Simulation summary

EuMgCdAs2 (P3m1) was studied in r²SCAN, where its site-projected magnetic moment of Eu equals 6.87 Bohr magnetons.
LaPdSn (P-62m, No. 189) was studied in r²SCAN, where its shortest Pd–Sn bond length equals 2.83 Å and its shortest La–Pd bond length equals 3.13 Å.
Within r²SCAN, TiAl3-type TaGa3 is found to have a mean Bader atomic volume of tantalum of 16.2 Å³ and a mean Bader atomic volume of gallium of 15.3 Å³.
Within r²SCAN, Ca2RhO4 (I4_1/acd, No. 142) is found to have a mean atoms-in-molecules (AIM) charge on Ca of 1.59 e, a mean atoms-in-molecules (AIM) charge on Rh of 1.61 e and a mean atoms-in-molecules (AIM) charge on O of -1.20 e.